Calculated properties

compound, space group, system, method, density of states within about 0.2 eV of the Fermi level [states/eV per atom]
Au3Ag3Ga(10-11) surface, P63/m, 7.6 Å film, DFT-r2SCAN, 0.392